* P21/c Hf$_{0.5}$Zr$_{0.5}$O$_2$ co-doped with 6.25% Gd on the cation sublattice and 3.12% F on the anion sublattice, stress-free, Hf$_{15}$Zr$_{15}$Gd$_2$O$_{62}$F$_2$ SQS supercell, one configuration: DFT-LDA (remark: not checked against measurements) energy relative to the polar Pca21 phase -33.7 meV per formula unit
* clean RuAl(110), Cl atom (in Cl3Hf; bonded to Hf; Cl-Hf 2.38 Å) of reacted HfCl4 (split into Cl3Hf (on Al and Ru) and Cl (on Al and Ru)), adsorbed at an areal density of 1.00/nm²: PBEsol ΔSCF on r2SCAN+rVV10 geometries (remark: not checked against measurements; other products may be lower) core-level Cl 2p3/2 binding-energy shift (relative to Cl bonded to Hf in gaseous HfCl4, after adding the adsorbate-free surface's work function) -2.67 eV
* Cl replacing Ni at the coincidence heterointerface of NiAl(110) and the Si-terminated (111) face of 3C-SiC, most compressed Ni site substituted (one solute per 1.16 nm²), 10:14 commensurate cells, misorientation 10.9°, SiC strains 1.4% and -0.6%: r2SCAN meta-GGA (remark: not checked against measurements; an idealized interface, with no sites tried inside the SiC) segregation energy from a substitutional site in bulk NiAl (negative if bound) -0.21 eV
* ZrCuSn [Pnma], structure optimized with r2SCAN, axes chosen so that c > a > b: HSE06 + Boltzmann transport with a constant mean free path (remark: the same calculation in r2SCAN missed its lab check; so anisotropic that a polycrystal's value can lie far from the mean) apparent carrier density from the size of the mean Hall coefficient at 295 K 1.01 ×10²² cm⁻³, Hall mobility at 295 K per nm of mean free path 2.77 cm²/(V s)
* gas-phase ion-pair formation e⁻ + GeH2(OMe) → GeH(OMe)⁺ + H⁻ + e⁻: CCSD(T)//ωB97X-D3(BJ) (remark: not checked against measurements) thermochemical threshold energy at 0 K 9.85 eV
* Si, iron–hydrogen complex (Fe$_{\mathrm{i}}$–H$_{\mathrm{i}}$), charge 0, spin 3/2, about Cs symmetry, nucleus: Si with 4 Si at 2.36 to 2.39 Å, 2.94 Å from the atom with the most spin: PBEsol on HSE06 geometries (remark: the isotropic part lacks core polarization) isotropic ²⁹Si hyperfine coupling a -14.0 MHz, axial ²⁹Si hyperfine coupling b (A∥ = a + 2b) -0.82 MHz
* polar orthorhombic (Pca21) Hf$_{0.5}$Zr$_{0.5}$O$_2$ with Sc on 18.8% of the cation sites and compensating vacancies on 4.69% of the O sites, stress-free, Hf$_{13}$Zr$_{13}$Sc$_6$O$_{61}$ SQS supercell, one configuration: r2SCAN+rVV10 (remark: not checked against measurements; the polar phase is strongly distorted; a more distorted form of the stress-free polar phase is lower) lattice constant a 5.176 Å, lattice constant b 5.054 Å, lattice constant c 5.077 Å
* amorphous In-Ga-Zn oxide (In:Ga:Zn = 4:1:1), O atom (bonded to 4 In; 2.59 Å from the defect) at an O vacancy holding two H (charge 0; as two H on metals; the missing O was bonded to 3 In and 1 Ga; nearest metals In at 2.2 Å, In at 2.2 Å, In at 2.2 Å, Ga at 2.3 Å and In at 3.1 Å): r2SCAN meta-GGA (remark: such values missed their lab check; a learned potential made the glass) quadrupole coupling C_Q of ¹⁷O 2.97 MHz, field-gradient asymmetry η 0.85
* HF adsorbed on α-cristobalite SiO2(101) with 4.9 F per nm², coverage 0.61 per nm², intact: r2SCAN+rVV10 deformation energy of the surface 0.05 eV, deformation energy of the adsorbate 0.00 eV, interaction energy of the deformed adsorbate and surface -0.32 eV, nonlocal dispersion term of the adsorption energy -0.08 eV, zero-point energy change on adsorption 0.06 eV, highest harmonic wavenumber of the adsorbate 3891 cm-1
* bare a-InGaZnO$_4$ surface, C atom (bonded to 3 H and Al; C-Al 2.03 Å) of intact adsorbed AlMe3, adsorbed at an areal density of 0.86/nm²: r2SCAN+rVV10 (remark: one small patch, and a learned potential made the glass; at best metastable, as a reacted form is lower) shortest bond length C-H 1.09 Å, longest bond length C-H 1.10 Å, height above the adsorbate-free surface's top heavy atom 0.5 Å
* AlSb, tantalum substituting for aluminum: r2SCAN+rVV10 with HSE06 band edges (remark: spin-orbit coupling matters here, and is left out; less sure for a partly filled d or f shell) transition level above valence band (+1/0) 0.46 eV, transition level below conduction band (+1/0) 1.30 eV
* clean Cu(111) surface, Cl atom (bonded to Mo) of intact adsorbed MoCl5, adsorbed at an areal density of 1.14/nm²: PBEsol ΔSCF on r2SCAN+rVV10 geometries (remark: not checked against measurements; a charge-transfer final state, so the main line may lie higher; may include a change of magnetic state) core-level Cl 2p3/2 binding-energy shift (relative to Cl bonded to H in gaseous HCl, after adding the adsorbate-free surface's work function) -5.03 eV